HSE06 run on BaCdFSb (P4/nmm) finished: complexity factor of the holes in HSE06 = 3.2, hole mass in HSE06, in the lightest direction = 0.27 mₑ, least vertical distance from the holes' band to the next, near its edge, in HSE06 = 0.36 eV, assured complexity factor of the holes in HSE06 = 3.2, assured density-of-states mass of the holes in HSE06 = 0.88 mₑ
r2SCAN+rVV10 with HSE06 band edges run on orthorhombic PtGeSe(100)/P-AuBr(001) heterojunction, lattice match 2 finished: valence offset (film less substrate) = 0.305 eV, conduction offset (film less substrate) = -1.30 eV
r2SCAN+rVV10 run on hexagonal cadmium(0001) on a tetragonal copper gallium telluride (103) substrate finished: shortest distance across = 2.55 Å, interface dipole = -0.688 eV
r2SCAN+rVV10 with HSE06 band edges run on cubic sodium fluoride (100)/cubic potassium chloride (100) heterojunction, lattice match 2 finished: valence offset (film less substrate) = -1.06 eV, conduction offset (film less substrate) = 1.19 eV
r2SCAN+rVV10 with HSE06 band edges run on rhombohedral GST124(0001)/cubic barium fluoride (111) heterojunction finished: valence offset (film less substrate) = 4.26 eV, conduction offset (film less substrate) = -4.35 eV
r2SCAN+rVV10 run on tetragonal tellurium dioxide (110) on a rhombohedral sodium yttrium sulfide (0001) substrate finished: work of separation = 1.14 J/m², shortest distance across = 2.23 Å, interface dipole = 1.38 eV
r2SCAN run on Cu4Li (I4/m) finished: net moment = 0.00 μB per atom
r2SCAN+rVV10 with HSE06 band edges run on rhombohedral CaPdF6(01-12)/cubic strontium titanate (110) heterojunction finished: valence offset (film less substrate) = -2.65 eV, conduction offset (film less substrate) = -1.55 eV
r2SCAN+rVV10 run on two-layer ReSeS slab finished: normal stiffness = 54.2 GPa/nm, shear stiffness = 13.9 GPa/nm, gap between the layers' outermost nuclei = 2.61 Å
r2SCAN+rVV10 run on Fm-3m Ag(111) on Pnma SrH2(100), fit 2 finished: shortest distance across = 1.86 Å, interface dipole = 1.47 eV
r2SCAN+rVV10 run on P42/mnm TaO2(110) on I4/mcm BaTe2(100) (remark: this method failed a lab check: work of separation) finished: work of separation = 1.27 J/m²
r2SCAN+rVV10 with HSE06 band edges run on cubic strontium zirconate (100)/cubic scandium fluoride (100) heterojunction finished: valence offset (film less substrate) = 2.90 eV, conduction offset (film less substrate) = -1.04 eV
r2SCAN+rVV10 run on rutile iridium oxide (101) on an antifluorite lithium oxide (111) substrate finished: shortest distance across = 1.81 Å, interface dipole = 2.72 eV
r2SCAN+rVV10 run on Fd-3m LuRh2(100) on Ibam Ba2ZnBi2(010) finished: shortest distance across = 2.74 Å, interface dipole = 1.75 eV
r2SCAN+rVV10 run on monolayer WSe2 on Cu(100) finished: unrelaxed work of separation = 0.855 J/m², spacing = 2.48 Å, work function of the contact = 4.66 eV, change of vacuum level on adding the sheet = -0.445 eV
r2SCAN+rVV10 with HSE06 band edges run on rhombohedral RbTbSe2(0001)/cubic hafnium oxide (111) heterojunction (remark: 4f levels left out) finished: valence offset (film less substrate) = 4.94 eV, conduction offset (film less substrate) = 2.05 eV
r2SCAN+rVV10 run on C15 YPt2(110) on a zinc-blende aluminum antimonide (110) substrate (remark: this method failed a lab check: work of separation) finished: work of separation = 2.19 J/m²
r2SCAN+rVV10 with HSE06 band edges run on cubic SiGe(110)/rhombohedral aluminum fluoride (10-14) heterojunction finished: valence offset (film less substrate) = 7.77 eV, conduction offset (film less substrate) = -1.97 eV
r2SCAN with HSE06 band edges run on indium arsenide (110) contacted by lanthanum (remark: this method failed a lab check: a barrier's change between two contacts on one III–V crystal; this method failed a lab check: a barrier's change between two nitrides or other such compounds on Si or Ge) finished: electron barrier = -0.623 eV, hole barrier = 0.873 eV
r2SCAN+rVV10 run on CsCl-type HoHg(110) on a silicon carbide (110) [F-43m] substrate (remark: this method failed a lab check: work of separation) finished: work of separation = 2.85 J/m²
r2SCAN+rVV10 with HSE06 band edges run on Au(001) on Al2SiO5(101) (andalusite structure) finished: electron barrier = 3.53 eV
r2SCAN+rVV10 with HSE06 band edges run on monoclinic SrBi2O4(100)/hexagonal SrAgP(10-14) heterojunction finished: valence offset (film less substrate) = -3.38 eV, conduction offset (film less substrate) = -0.788 eV
r2SCAN+rVV10 with HSE06 band edges run on cubic zirconia(111)/rhombohedral KTbS2(0001) heterojunction (remark: 4f levels left out) finished: valence offset (film less substrate) = -4.41 eV, conduction offset (film less substrate) = -2.56 eV
r2SCAN+rVV10 run on orthorhombic magnesium dititanate (110) on a monoclinic bismuth vanadate (010) substrate finished: work of separation = 1.12 J/m², shortest distance across = 2.04 Å, interface dipole = -0.942 eV